First-principles data

| Crystal | Space group | Theory | Result |
|---|---|---|---|
| Y$_8$Si$_3$PTe$_4$ | R$\bar{3}$m | r2SCAN+rVV10 | unscreened free-carrier plasma energy ħω_p 2.70 eV; lowest principal unscreened plasma frequency 2.42 eV; energy of the lowest-lying plasmon 0.69 eV; width of the transparency window above the plasmon 0.00 eV; solar absorptance of an opaque sample 63 %; visible light transmittance of a 10 nm film 42 % |
| Cl6Na2Ru | P21/c, No. 14 | r2SCAN shifted to the HSE06 gap | long-wavelength index of refraction 2.00; optical permittivity ε$_{opt}$ 4.01; n(589 nm) 1.87; double refraction at long wavelengths 0.028; 589 nm birefringence 0.403; direct-transition absorption onset at α = 1 × 10⁴ cm⁻¹ 1.92 eV |
| Cu$_4$Zn$_2$Ga$_3$ | C2/m | DFT (r2SCAN) | reflectance at 450 nm 62 %; reflectance at 550 nm 66 %; reflectance at 633 nm 68 %; reflectance at 650 nm 69 % |
| BaY$_2$CrN$_4$ | Cmcm | DFT (r2SCAN) | E$_{form}$ -1.39 eV atom⁻¹ |